Q: What does DFT-r2SCAN give for Au4In (I4/m)?
A: The DOS near EF (about ±0.2 eV) is 0.279 states/eV per atom.

Q: What does DFT-r2SCAN give for ordered Ta0.6Nb0.4C (Immm) ((010) in-plane biaxial strain of +2.25%, no out-of-plane cell relaxation)?
A: The DOS near EF (about ±0.2 eV) is 0.344 states/eV per atom, the E_strained − E_unstrained is 28.40 meV per atom and the average in-plane stress (tensile positive) is 16.94 GPa.

Task: estimate the DFT-r2SCAN result for SbPSe (P4/nmm).
Answer: DOS near EF (about ±0.2 eV) 0.452 states/eV per atom

Q: What does DFT-PBEsol give for Pd5AuIn4 (P4/mmm) (ε_biax = +1% in the (100) plane)?
A: The DOS near EF (about ±0.2 eV) is 0.354 states/eV per atom, the E_strained − E_unstrained is 0.220 meV per atom and the average in-plane stress (tensile positive) is 0.501 GPa.